Ta2Nb4Mo3W3 in Cm by HSEsol → computed E_g 0.00 eV
ScCoFeGe2 in I-4m2, biaxially strained by -2.25% in the (001) plane, cell otherwise fixed by GGA-PBEsol → computed E_g 0.00 eV
Ga3AlAs4 in Amm2 by r²SCAN → atomic volume 22.8 Å³/atom
LiYPdGe in F-43m by DFT-LDA → atomic volume 16.2 Å³/atom
BaSrZnMoO6 in F-43m by HSE → lowest optical phonon frequency at Γ (imaginary shown as negative) -71.18 cm-1
YGaV2O8 in I-4 by TASK → computed E_g (direct) 2.684 eV
Zr3ZnC in Pm-3m by r²SCAN → computed E_g 0.00 eV
L10 NiFe in P4/mmm, +0.5% biaxial strain in the (110) plane by HSE03 (remark: without LO-TO splitting) → top zone-centre optical mode 248 cm-1
Zr3AgZn2 in P4mm by GGA-PBEsol → intrinsic resistivity at 300 K 43.1 uOhm cm
InGaAl2P4 in Amm2, +0.5% (001) biaxial strain by GFN1-xTB (tight binding) → ΔE vs. the undeformed cell 0.345 meV/atom, mean biaxial stress (tension positive) 0.475 GPa
Al2B6N5P3 in P3m1 by DFT-LDA (remark: doubtful: it includes the strain energy of another functional's geometry) → formation enthalpy -0.71 eV/atom
CsKS in P42/mmc by SG4 → Debye temperature Θ_D from the average sound velocity 134.2 K
In2Ga3Al2Sb7 in R3m by GGA-PBEsol → shear modulus (VRH average) 25.85 GPa, VRH Young's modulus 65.92 GPa, single-crystal elastic constant C11 86.85 GPa, single-crystal elastic constant C12 31.93 GPa, single-crystal elastic constant C13 26.79 GPa, single-crystal elastic constant C33 95.02 GPa
Cd2Mg2S3Se in R3m by r²SCAN → lowest optical phonon frequency at Γ (imaginary shown as negative) 36.10 cm-1, mean clamped-ion dielectric constant 4.671, n_∞ (orientational average) 2.161, birefringence Δn (n_e − n_o) -0.017
BaMg2Cu in R3m by HSE → DOS within ~0.2 eV of E_F 0.588 states/eV per atom, Fermi-surface average of v_F 5.632 10⁵ m/s
chromium diarsenide in Pnnm by r²SCAN (remark: not the ground state; doubtful: it relaxed to a cell whose proportions differ from the given one's by over 8%) → shear modulus (VRH average) 58.96 GPa, VRH Young's modulus 143.9 GPa, largest local magnetic moment (spin contribution) 2.901 μB, ν_H 0.220, longitudinal wave velocity of the polycrystalline aggregate 5.191 km/s, isotropic aggregate V_S 3.110 km/s
MgPtPdSn in Pmmm by HSE → DOS within ~0.2 eV of E_F 0.296 states/eV per atom, Fermi-surface average of v_F 10.22 10⁵ m/s
Cd5Se3Te2 in R3m, +0.75% uniaxial strain along [0001] by GGA-PBEsol → lowest optical phonon frequency at Γ (imaginary shown as negative) 21.01 cm-1
Zn4S3Te in R3m by r²SCAN (remark: without LO-TO splitting) → top zone-centre optical mode 335 cm-1
LaYSc2Au4In4 in C2/m by vdW-DF2 → atomic volume 25.3 Å³/atom
BClBrI in P21/m by HSE06+D3 (remark: without LO-TO splitting) → top zone-centre optical mode 904 cm-1
CoPdAgIn in Pmmm by optB88-vdW (remark: doubtful: it relaxed to a cell whose proportions differ from the given one's by over 8%) → DOS within ~0.2 eV of E_F 0.941 states/eV per atom, Fermi-surface average of v_F 1.884 10⁵ m/s, spin polarization near E_F -72.36 %, largest local magnetic moment (spin contribution) 1.205 μB
K3Zn2F7 in I4/mmm by GGA-PBEsol → formation enthalpy -2.59 eV/atom
BaTlO6I in P312 by r²SCAN → atomic volume 16.8 Å³/atom